## Zr2MnRh, (110) film, about 11 Å thick, with Ni for the outermost Mn
DFT-HSE06 results
density of electronic states g(E) within roughly 0.2 eV on either side of the Fermi level: 0.361 states/eV per atom

## BaAuGe [P-6m2], (11-20) surface, 8.9 Å film
r²SCAN+SOC results
density of electronic states g(E) within roughly 0.2 eV on either side of the Fermi level: 0.980 states/eV per atom

## (101)-oriented tetragonal U<sub>3</sub>Si surface, 7.3 Å film
DFT-r2SCAN results
density of electronic states g(E) within roughly 0.2 eV on either side of the Fermi level: 2.469 states/eV per atom

## trigonal ZrNb<sub>3</sub>Al<sub>2</sub>C<sub>2</sub> [P3m1, #156]
r²SCAN+rVV10 results
density of electronic states g(E) within roughly 0.2 eV on either side of the Fermi level: 0.382 states/eV per atom